DFT results

monoclinic Cs<sub>2</sub>H<sub>2</sub>SeS [Pm, no. 6] was studied in r²SCAN+D3(BJ)-ATM (remark: doubtful: it includes the strain energy of another functional's geometry), where its formation energy referenced to the P21/m phases of CsHS and CsHSe equals 3.047 meV/atom.